Calculations on AlGa4Rh (I4/mcm) with HSE06 hybrid DFT yield a Debye temperature from elastic constants of 285.8 K.
With DFT (PBEsol), we obtain for ordered Mg0.25Cd0.25Zn0.5Te (P3m1) a Debye temperature from elastic constants of 186.5 K.
With HSE06 hybrid DFT, we obtain for BrCl3CsH2Rb (C2) a Debye temperature from elastic constants of 135.0 K.
With MACE-MPA-0 (machine-learned potential), we obtain for Ca2NSbZn (P21/m) a Debye temperature from elastic constants of 286.5 K.
With r2SCAN meta-GGA, we obtain for Al3Co3Hf2Ru3Zr (Imm2) a Debye temperature from elastic constants of 468.8 K.
With PET-MAD-S 1.6 (machine-learned potential), we obtain for B2NP (Pmn21) a Debye temperature from elastic constants of 1236 K.
With MACE-MPA-0 (machine-learned potential), we obtain for ordered Li3Ta0.5Nb0.5O4 (P-1) a Debye temperature from elastic constants of 471.3 K.
With DFT (PBEsol), we obtain for YZnAsO (R-3m) a Debye temperature from elastic constants of 384.1 K.
With SevenNet-l3i5 (machine-learned potential), we obtain for As2La6S (C2/m) (remark: doubtful: it relaxed to a cell whose proportions differ from the given one's by over 8%) a Debye temperature from elastic constants of 161.2 K.
Calculations on AgF6K (R-3m) with DFT (PBEsol) yield a Debye temperature from elastic constants of 185.0 K.
Calculations on Au2SrYZn2 (C2/m) with DFT (PBEsol) yield a Debye temperature from elastic constants of 182.2 K.
Calculations on Fe2Hf3Si4 (C2/m) with DFT (PBEsol) yield a Debye temperature from elastic constants of 449.0 K.